Simulation summary

1. AlCTi2 (space group P63/mmc, hexagonal), Sc_Al: optB86b-vdW on r2SCAN geometries (remark: not checked against measurements) solution energy (against bulk Sc and bulk Al) 1.12 eV
2. interstitial Sn in amorphous LaAlO3, charge +2, Fermi level at mid-gap, mean over cells' lowest sites: r2SCAN (remark: not checked against measurements; a learned potential made the glass) solution energy (against bulk Sn) 0.81 eV, solution energy (against a free Sn atom) -2.31 eV
3. IrSi (space group Pnma), Hf on Si's site, rich limits set by the pure elements or spontaneous vacancies, ignoring other compounds: RPBE on r2SCAN geometries (remark: not checked against measurements) solution energy (Ir-rich, Hf from bulk Hf) -0.71 eV, solution energy (Si-rich, Hf from bulk Hf) 0.62 eV
4. niobium trialuminide (space group I4/mmm, tetragonal), boron trapped by the aluminum vacancy, the lowest of the inequivalent Al sites, B next to 4 Nb and 8 Al, including the vacancy's formation, B taken from B2H6 with release of H2, removed Al referred to the pure element: RPBE on rescaled r2SCAN geometries (remark: not checked against measurements) solution energy (without zero-point energy) 1.96 eV, solution energy (with zero-point energy from r2SCAN) 1.58 eV